First-principles data

cubic Ba4Mo3TcO12 (#229), double counting: following, bands: r2scan, kelvin: 600 by r2SCAN+DMFT at 600 K, paramagnetic -> charge gap of the paramagnetic DMFT solution 0.0 eV, long-time μ_loc (DMFT) 1.75 μ_B, instantaneous local moment (DFT+DMFT) 2.3 μ_B
tetragonal gallium tantalate (GaTaO4) (#88) by DFT-HSE06 -> calculated direct gap E_g^dir 5.29 eV
TiRuS3 (P-1) by r2SCAN+rVV10 -> heat of formation -1.15 eV atom⁻¹
rhombohedral Gd3TiO6 (#148) by PET-OMat, harmonic, on a structure that the potential relaxed and DFT didn't -> wavenumber of the lowest-lying q = 0 optical phonon computed with an ML potential (negative for an unstable mode) 79 cm-1, ML-potential frequency of the top Gamma-point phonon excluding the LO shift 545 cm-1, lowest vibrational wavenumber among modes that double the unit cell (machine-learned force field, negative when imaginary) 55 cm-1, largest imaginary phonon frequency from a machine-learning potential (given as negative, 0 if none) 0 cm-1, highest phonon frequency from a machine-learned interatomic potential 545 cm-1, mean phonon frequency ⟨ω⟩ (MLIP) 275 cm-1
monoclinic MnPdGe2 (#11) by DFT-r2SCAN -> mean atomic volume 16.0 Å3/atom
Y5FeNi (Cc), double counting: fixed, bands: pbesol, kelvin: 600 by PBEsol+DMFT at 600 K with a fixed double counting, paramagnetic -> charge gap of the paramagnetic DMFT solution 0.0 eV, m*/m_DFT from DMFT 1.10, Sommerfeld coefficient γ per formula unit from DMFT 24.3 mJ/(mol K²), largest long-lived local moment of the paramagnet along a single axis from dynamical mean-field theory 0.50 μ_B, maximum DMFT instantaneous local moment √⟨m_z²⟩ 1.89 μ_B
FeRu2B (P63/mmc) by DFT-r2SCAN -> net magnetization 0.00 Bohr magnetons per atom
triclinic Sb2B4O5F8 (#1) by r2SCAN+rVV10 -> D_calc 3.68 g/cm3, energy above the convex hull of competing phases 30 meV/atom, cohesive energy E_c 5.33 eV atom⁻¹
monoclinic titanium tritelluride (TiTe3) (#11), (100)-oriented surface by r2SCAN+rVV10 -> specific surface energy 0.26 J m⁻²
trigonal Pt2Ga2Te5 (#156) by r2SCAN+rVV10 -> D_calc 8.23 g/cm3, energy above the convex hull of competing phases 39 meV/atom, cohesive energy E_c 3.84 eV atom⁻¹, total DOS at the Fermi energy 0.35 per eV per atom
CrB-type nickel monoboride(110), without spin polarization by DFT-r2SCAN -> E_vac − E_F 4.81 eV
cubic MgFeIr2(311) (#225) by DFT-r2SCAN -> E_vac − E_F 3.88 eV
trigonal LiMnOF (#156) by r2SCAN+U -> shear modulus G 18 GPa, E-modulus 51 GPa
orthorhombic Co13Ir4B2 (#65), double counting: fixed, bands: r2scan, kelvin: 600 by r2SCAN+DMFT at 600 K with a fixed double counting -> magnetic-ion character at the poorer band edge in DMFT, set to 0 if gapless or if a wide band determines the gap 0.00 %
trigonal SnB6Se8 (#164) by r2SCAN+rVV10 -> net magnetization 0.00 Bohr magnetons per atom
calcite-type cobalt(II) carbonate by r2SCAN+U -> net magnetization 0.00 Bohr magnetons per atom